Calculated properties

Calculations on the Sn2La2Sr (100) surface (P4/mbm, #127) (9.0 Å film) with PBEsol yield a work function of 2.76 eV.
With LDA, we obtain for a (010) film of SrLa5Ag6 (about 8 Å thick ({110} on the underlying cubic axes)) a work function of 3.22 eV.
Calculations on the In2Zn2Mg2Sr (11-20) surface (R-3m, #166) (4.6 Å film) with HSE06 yield a work function of 3.67 eV.
With LDA, we obtain for the (11-20) surface of Hf3ZrCN2 (R3m) (4.8 Å film) a work function of 3.13 eV.
With LDA, we obtain for the AlGaZn2Ca (100) surface (I-4m2, #119) (6.1 Å film) a work function of 3.54 eV.
With PBEsol, we obtain for the Mn2BaGe2 (101) surface (I4/mmm, #139) (11.5 Å film) a work function of 4.21 eV.
Calculations on the (010) surface of WMoGeSi3 (Cmcm) (4.0 Å film) with GAM yield a work function of 4.46 eV.
With HSE06, we obtain for the (110) surface of ScMnRh2 (Fm-3m) (4.4 Å film) (remark: doubtful) a work function of 3.87 eV.
With r²SCAN+rVV10+SOC, we obtain for the Sn6MgBa2 (10-10) surface (P-3m1, #164) (18.0 Å film) a work function of 2.91 eV.
Calculations on the (10-10) surface of Sc3Au2CuZn3 (P-62m) (12.2 Å film) with r2SCAN yield a work function of 3.64 eV.
With vdW-DF2, we obtain for the (10-10) surface of ScZr2Zn6 (P6/mmm) (6.4 Å film) a work function of 4.57 eV.
With BEEF-vdW, we obtain for the RhV (100) surface (Cmmm, #65) (11.5 Å film) a work function of 4.69 eV.
Calculations on the Zr3N2 (11-20) surface (R3m, #160) (9.6 Å film) with r2SCAN yield a work function of 3.24 eV.
Calculations on the CoMgB (100) surface (P4/nmm, #129) (10.5 Å film) with HSE06 yield a work function of 4.17 eV.
Calculations on a sheet of VTe5 (Cmcm) (2 layers) with BEEF-vdW (remark: doubtful: the k-mesh, or the interpolation on it, may be too coarse) yield a work function of 4.60 eV.
Calculations on the Ti2CrTe4 (110) surface (C2/m, #12) (7.2 Å film) with PBEsol yield a work function of 4.70 eV.
With vdW-DF3-opt1, we obtain for the In4Ag2Au3 (11-20) surface (P3m1, #156) (9.0 Å film) a work function of 4.55 eV.
With HSE06, we obtain for the BiSn3Au6 (100) surface (Cmc2_1, #36) (9.3 Å film) a work function of 4.18 eV.
Calculations on the AgScY2 (110) surface (P4/mmm, #123) (4.9 Å film) with HSE06 yield a work function of 2.71 eV.
With r2SCAN, we obtain for the RhRu5 (100) surface (C2/m, #12) (9.4 Å film) a work function of 4.60 eV.
With PBEsol, we obtain for the (11-20) surface of ScInAl (P-6m2) (9.3 Å film) a work function of 4.13 eV.
Calculations on the WTiB2 (010) surface (Pmc2_1, #26) (9.0 Å film) with HISS yield a work function of 4.42 eV.
With HISS, we obtain for the Cu2ScY (110) surface (P4/mmm, #123) (4.7 Å film) a work function of 3.43 eV.
With r2SCAN, we obtain for the (10-10) surface of Rh2Ga2Ge (P-3m1) (14.3 Å film) a work function of 4.56 eV.
With r²SCAN+SOC, we obtain for the Zr2BN (001) surface (Cmcm, #63) (4.8 Å film) a work function of 3.31 eV.
With r²SCAN+D3(BJ), we obtain for the Ga6CuPd5 (010) surface (Cmmm, #65) (19.5 Å film) a work function of 4.74 eV.
With HISS, we obtain for the (100) surface of W7Ag (Cmmm) (7.9 Å film) a work function of 4.14 eV.
Calculations on tellurium-site arsenic (5-fold site) in a sheet of InSbTe2 (1 in 16) with HSE06 yield a work function of 4.00 eV.
Calculations on the ZnAu4Mg3 (110) surface (P4/mmm, #123) (11.5 Å film) with vdW-DF2 yield a work function of 4.49 eV.
With PBEsol, we obtain for the Mo4WNb (010) surface (Cmm2, #35) (11.2 Å film) a work function of 4.65 eV.
With WC, we obtain for the (10-10) surface of NbCu2 (P6/mmm) (11.0 Å film) a work function of 4.99 eV.
With r²SCAN+SOC, we obtain for the Sc2SiSe (001) surface (Cmcm, #63) (5.6 Å film) a work function of 3.42 eV.